Computed values

r2SCAN gives tetragonal intermetallic Ta2NbRu (P4/mmm) an electrons per atom (filled shells, Ta 5d) of 3.8, a band centre from the Fermi level (filled shells, Ta 5d) of -2.43 eV, an electrons per atom (filled shells, Nb 4d) of 4.4, a band centre from the Fermi level (filled shells, Nb 4d) of -2.04 eV, an electrons per atom (filled shells, Ru 4d) of 7.2 and a band centre from the Fermi level (filled shells, Ru 4d) of -3.03 eV.
r²SCAN+U+rVV10 predicts that orthorhombic potassium iron chloride K6FeCl8 (Immm) has an electrons per atom (filled shells, K 3p) of 6.0, a band centre from the valence band top (filled shells, K 3p) of -12.38 eV, an electrons per atom (filled shells, Fe 3d) of 6.2, a band centre from the valence band top (filled shells, Fe 3d) of -3.46 eV, an electrons per atom (filled shells, Cl 3p) of 5.8 and a band centre from the valence band top (filled shells, Cl 3p) of -2.14 eV.
r2SCAN predicts that tetragonal KNa4CuO2Te (P4/mmm) has an electrons per atom (filled shells, Te 5s) of 1.8, a band centre from the valence band top (filled shells, Te 5s) of -9.64 eV, an electrons per atom (filled shells, Te 5p) of 5.3 and a band centre from the valence band top (filled shells, Te 5p) of -1.21 eV.
r2SCAN predicts that CsKAuH3 (P63/mmc) has an electrons per atom (filled shells, H 1s) of 1.5 and a band centre from the valence band top (filled shells, H 1s) of -2.67 eV.
r²SCAN+rVV10 gives orthorhombic Sn3Te2Se (Immm) an electrons per atom (filled shells, Sn 5s) of 1.9, a band centre from the Fermi level (filled shells, Sn 5s) of -6.61 eV, an electrons per atom (filled shells, Sn 5p) of 1.9, an electrons per atom (filled shells, Te 5s) of 1.8, a band centre from the Fermi level (filled shells, Te 5s) of -11.83 eV and an electrons per atom (filled shells, Te 5p) of 4.3.
r²SCAN+U predicts that orthorhombic potassium uranium oxide KU3O9 (Cmmm) has an electrons per atom (filled shells, K 3p) of 6.0, a band centre from the valence band top (filled shells, K 3p) of -13.06 eV, an electrons per atom (filled shells, U 6d) of 1.6, a band centre from the valence band top (filled shells, U 6d) of -3.94 eV, an electrons per atom (filled shells, U 5f) of 2.4 and a band centre from the valence band top (filled shells, U 5f) of -2.45 eV.
r2SCAN gives YZrGa (I4/mmm) an electrons per atom (filled shells, Ga 4p) of 2.6 and a band centre from the Fermi level (filled shells, Ga 4p) of -1.64 eV.
r2SCAN gives SrCuSi2 (P21/m) an electrons per atom (filled shells, Cu 3d) of 9.7, a band centre from the Fermi level (filled shells, Cu 3d) of -3.57 eV, an electrons per atom (filled shells, Si 3p) of 3.3 and a band centre from the Fermi level (filled shells, Si 3p) of -3.01 eV.